r²SCAN+SOC predicts that the (10-10) trigonal WTiC2 surface (P31m) (film thickness 14.8 Å) has a vacuum work function of 5.05 eV.

PBEsol predicts that the (010) monoclinic Sr3Pd2Sn3 surface (C2/m) (film thickness 4.7 Å) has a vacuum work function of 3.13 eV.

PBEsol gives the (11-20) hexagonal Ti4GaC2Se surface (P-6m2) (film thickness 7.8 Å) a vacuum work function of 3.51 eV.

PBEsol gives a nitrogen substitutional on sulfur in a sheet of NiSeS (12.5% N substitution) a vacuum work function of 5.08 eV.

PBEsol gives the (001) cubic MoAl surface (Fd-3m) (film thickness 7.7 Å) a vacuum work function of 4.18 eV.

HSE06 gives the (010) orthorhombic TiMo3 surface (Cmmm) (film thickness 9.0 Å) a vacuum work function of 4.65 eV.

PBEsol predicts that the (10-10) hexagonal Sc2RuAl3 surface (P63/mmc) (film thickness 9.1 Å) has a vacuum work function of 3.62 eV.

HSE06 predicts that the (110) tetragonal TaVW4 surface (P4/mmm) (film thickness 4.4 Å) has a vacuum work function of 4.74 eV.

HSE06 predicts that the (110) tetragonal Ta2NbMo3 surface (P4/mmm) (film thickness 4.5 Å) has a vacuum work function of 4.53 eV.

HSE06 predicts that the (11-20) rhombohedral CuGaSn surface (R-3m) (film thickness 10.7 Å) has a vacuum work function of 4.36 eV.

LDA predicts that a tellurium substitutional on selenium (2-fold site) in a sheet of WSnS2Se2 (12.5% Te substitution) (remark: doubtful) has a vacuum work function of 5.87 eV.

LDA predicts that the (11-20) trigonal MoRhCo2 surface (P3m1) (film thickness 8.0 Å) has a vacuum work function of 4.22 eV.

HSE06 predicts that the (100) orthorhombic CaRuGa2 surface (Pnma) (film thickness 3.7 Å) has a vacuum work function of 3.86 eV.

AM05 gives the (10-10) hexagonal La3Pt2CuIn3 surface (P-62m) (film thickness 6.7 Å) a vacuum work function of 2.10 eV.

HSE06 predicts that the (0001) hexagonal Fe3Al surface (P63/mmc) (film thickness 10.3 Å) has a vacuum work function of 4.64 eV.

PBEsol gives the (10-10) hexagonal Sc3Pd2Zn3 surface (P-62m) (film thickness 17.9 Å) a vacuum work function of 3.48 eV.

r2SCAN predicts that the (0001) hexagonal PtCu3 surface (P63/mmc) (film thickness 10.6 Å) has a vacuum work function of 5.14 eV.

PBEsol predicts that the (100) tetragonal Hf2Zn2Ga surface (P4/mbm) (film thickness 12.8 Å) has a vacuum work function of 3.77 eV.

HSE06 gives the (100) tetragonal CaMgIn surface (P4/nmm) (film thickness 13.3 Å) a vacuum work function of 3.21 eV.

PBEsol+SOC predicts that the (100) tetragonal UAsTe surface (P4/nmm) (film thickness 10.2 Å) has a vacuum work function of 4.28 eV.

HSE06 gives the (11-20) trigonal Mg2Y3In surface (P-3m1) (film thickness 10.6 Å) a vacuum work function of 3.67 eV.

r2SCAN predicts that the (110) tetragonal Sc3HfCu2 surface (P4/mmm) (film thickness 9.0 Å) has a vacuum work function of 3.40 eV.

MS-B86bl gives the (0001) rhombohedral Au3SnBi3 surface (R-3) (film thickness 11.3 Å) a vacuum work function of 4.20 eV.

r2SCAN gives the (001) orthorhombic Nb2Sn3 surface (Cmce) (film thickness 10.6 Å) a vacuum work function of 4.26 eV.

PBEsol predicts that the (110) tetragonal TiW4 surface (I4/m) (film thickness 10.0 Å) has a vacuum work function of 4.18 eV.

r2SCAN predicts that a (10-10) film of CrIr5 (t_film ≈ 12 Å, surface ∥ parent {11-20}_hex, Co replacing the outermost Ir) (remark: doubtful: the cells may be in different spin or electronic states, so their differences needn't come from the stated change) has a vacuum work function of 4.35 eV.

HSE06 gives the (010) orthorhombic Zr3Ir2NiZnAl2 surface (Amm2) (film thickness 6.1 Å) a vacuum work function of 3.64 eV.

rev-vdW-DF2 gives the (110) tetragonal Ti2MoAl surface (P4/mmm) (film thickness 6.8 Å) a vacuum work function of 4.71 eV.

HSE06 predicts that the (100) orthorhombic Zr2ZnN surface (Cmcm) (film thickness 4.9 Å) has a vacuum work function of 3.30 eV.

PBEsol predicts that a (110) film of Zr4NS (~8 Å thick ({100} of the parent tetragonal lattice), outermost S replaced by Se) has a vacuum work function of 3.13 eV.

PBEsol gives the (001) surface of Pd3AsSe (C2/m) (19.2 Å film) a vacuum work function of 4.86 eV.

PBEsol gives the (11-20) trigonal SrLaAg2Ge2 surface (P-3m1) (film thickness 9.1 Å) a vacuum work function of 3.64 eV.